DFT results

hybrid DFT (HSE06) gives Sr3Al11 (space group C2/m, monoclinic) an electronic DOS in a window of about ±0.4 eV centered on the Fermi energy of 0.319 states/eV per atom. hybrid DFT (HSE06) gives the Va(C)⁰ defect in VW3CN3 (space group P3m1, trigonal) (simulation box of 32 atoms) an electronic DOS in a window of about ±0.4 eV centered on the Fermi energy of 0.343 states/eV per atom. AM05 gives VPd2Ag (space group P4/mmm, tetragonal) an electronic DOS in a window of about ±0.4 eV centered on the Fermi energy of 0.873 states/eV per atom. DFT (r2SCAN) gives the Cu(i)⁰ defect in Zr3NiCu2Al3 (space group P31m, trigonal) (simulation box of 27 atoms) an electronic DOS in a window of about ±0.4 eV centered on the Fermi energy of 0.509 states/eV per atom.